compound	symmetry	case	observed	method	remark	E_f [eV per atom]
tetragonal bismuth oxysulphide (Bi2O2S)	I4/mmm, tetragonal	-	-	PBE+D3(BJ)	doubtful: it includes the strain energy of another functional's geometry	-1.08
Hf4N3	I4/mmm	-	-	PET-OMat-S (machine-learned potential)	-	-1.59
orthorhombic Ti2HfVGe4Si4	C222, orthorhombic	-	-	PBEsol	-	-0.51
orthorhombic Cs2Pd3Se4	Fmmm, orthorhombic	-	-	r2SCAN	-	-0.87
trigonal K3NaTeSeO8	P3m1, trigonal	-	-	r2SCAN+rVV10	-	-1.56
rhombohedral Bi2InGaO6	R3, rhombohedral	-	-	PBE	-	-1.34
I-Cu2WS4	I-42m	sheet, 1 layer	-	PET-OMAD-S+D3(BJ) (machine-learned potential)	-	-0.31
hexagonal NaHg2	P6/mmm, hexagonal	-	formation enthalpy -18.2 kcal/mol (298 K)	PET-OMat-S (machine-learned potential)	-	-0.25
Pb4S2SeTe	C2/m	-	-	r2SCAN	-	-0.62
monoclinic InGa5As2PSb3	Cm, monoclinic	-	-	PBE	-	-0.22
monoclinic Hf2Zr4CN5	C2/m, monoclinic	-	-	PET-MAD-S 1.6 (machine-learned potential)	-	-1.85
chalcopyrite magnesium germanium diarsenide	-	-	-	r2SCAN	-	-0.37
rhombohedral ScZnInO4	R3m, rhombohedral	-	-	SevenNet-l3i5+D3(BJ) (machine-learned potential)	-	-2.23
monoclinic Sn2PtS4Se2	C2/m, monoclinic	-	-	optB88-vdW	doubtful: it includes the strain energy of another functional's geometry	-0.43
L12 CuPt3	-	-	-	PBE	-	-0.12
orthorhombic Cs2Pt3S4	Fmmm, orthorhombic	-	-	optB88-vdW	-	-0.87
monoclinic NiCu5	C2/m, monoclinic	-	-	PET-OMat-S (machine-learned potential)	-	0.00
tetragonal Mg8SnSi2Ge	I4/mmm, tetragonal	-	-	PBE	-	-0.18
rhombohedral Zn2GaAl3O8	R-3m, rhombohedral	-	-	PBE	-	-2.41
BaSi2	P6/mmm	-	BaSi2 (Pnma): formation enthalpy -36.6 kcal/mol (298 K)	PBE+D3(BJ)	doubtful: it includes the strain energy of another functional's geometry	-0.33
TaCu	R-3m	-	-	WC	doubtful: it includes the strain energy of another functional's geometry	0.30
orthorhombic LaNiGa2	Cmmm, orthorhombic	-	-	r2SCAN	doubtful: it includes the strain energy of another functional's geometry	-0.67
orthorhombic MgCdZn4S4Se2	C222, orthorhombic	-	-	PET-OMat-S (machine-learned potential)	-	-0.84
monoclinic ordered WS1.5Se0.5	Pm, monoclinic	sheet, 1 ML	-	rev-vdW-DF2	doubtful: it includes the strain energy of another functional's geometry	-0.84